Calculated properties

When Ca2TiSnO6 (Fm-3m, #225) is calculated with HISS, the compression modulus is 199 GPa.
When NaBe4Sb3 (R-3m, #166) is calculated with GGA-PBEsol, the compression modulus is 46 GPa.
We ran PET-MAD-S 1.6 (machine-learned potential) on NaTlSeS2 (Cc, #9) and found that its compression modulus is 19 GPa.
We ran HSE on AuNi2Sn (P4/mmm, #123) and found that its compression modulus is 163 GPa.
When Ba3STe2 (I4/mmm, #139) is calculated with GGA-PBEsol, the compression modulus is 35 GPa.
We ran GGA-PBEsol on W2RuAl3 (P63/mmc, #194) and found that its compression modulus is 213 GPa.
We ran HSE on Ba2MgInAl6 (C222) and found that its compression modulus is 49 GPa.
We ran HISS on V3P (Pm-3n, #223) and found that its compression modulus is 254 GPa.
We ran MACE-MPA-0 (machine-learned potential) on Sc2Te (P63mc) and found that its compression modulus is 45 GPa.
When Sr2CuPdAl6 (Amm2) is calculated with HSE, the compression modulus is 68 GPa.
We ran PET-OMAD-S (machine-learned potential) on WAlS3O (P-1, #2) and found that its compression modulus is 58 GPa.
When K2TeO4 (I4/mmm) is calculated with MACE-MPA-0 (machine-learned potential), the compression modulus is 44 GPa.
When In3Ga4PAs6 (Cm, #8) is calculated with GGA-PBEsol, the compression modulus is 64 GPa.
We ran PET-OMAD-S (machine-learned potential) on ordered KSe0.75S0.25 (P3m1, #156) and found that its compression modulus is 16 GPa.
We ran GGA-PBEsol on Ti3NbC2 (R-3m, #166) and found that its compression modulus is 164 GPa.
When MgZrRuAg (P4mm) is calculated with GGA-PBEsol, the compression modulus is 105 GPa.
We ran GGA-PBEsol on ZnGeN2 (zinc germanium nitride) (R-3m, #166) and found that its compression modulus is 215 GPa.
We ran GGA-PBEsol on NaAg3ZrSe4 (P-43m, #215) and found that its compression modulus is 36 GPa.
We ran SevenNet-l3i5 (machine-learned potential) on Ti2WAl3 (R-3m, #166) and found that its compression modulus is 106 GPa.
When TaAu (Pmmn, #59) is calculated with PET-OMAD-S (machine-learned potential), the compression modulus is 201 GPa.
We ran GGA-PBEsol on Y2MoO2 (I4/mmm, #139) (remark: not the ground state) and found that its compression modulus is 82 GPa.
We ran PET-MAD-S 1.6 (machine-learned potential) on Zr2ZnAl (I4/mmm, #139) and found that its compression modulus is 102 GPa.
When CaLaRhCo (Amm2, #38) is calculated with MACE-MPA-0 (machine-learned potential) (remark: doubtful: it relaxed to a cell whose proportions differ from the given one's by over 8%), the compression modulus is 51 GPa.
We ran PET-OMat-S+D3(BJ) (machine-learned potential) on ordered AgGa0.5Al0.5O2 (I-4, #82) (remark: doubtful: the cell is unstable against strain in DFT) and found that its compression modulus is 111 GPa.
When Mn5Pt (Cmmm, #65) is calculated with GGA-PBEsol (remark: doubtful), the compression modulus is 184 GPa.
When MnFe2Zn4 (R-3m, #166) is calculated with MACE-MPA-0 (machine-learned potential), the compression modulus is 99 GPa.
We ran GGA-PBEsol on Cu2GeS3 (copper germanium sulfide) (Cmc21, #36) and found that its compression modulus is 86 GPa.
We ran GGA-PBEsol on ordered CaGe0.5Si0.5N2 (I-4, #82) and found that its compression modulus is 131 GPa.
When ZnSc4Zr (P4/mmm, #123) is calculated with GGA-PBEsol, the compression modulus is 67 GPa.
We ran MACE-MPA-0 (machine-learned potential) on Co2Fe3 (C2/m) and found that its compression modulus is 208 GPa.
We ran PET-OMat-S (machine-learned potential) on YAuTe2 (R-3m, #166) and found that its compression modulus is 35 GPa.
We ran GGA-PBEsol on ScTiW4 (F-43m, #216) and found that its compression modulus is 211 GPa.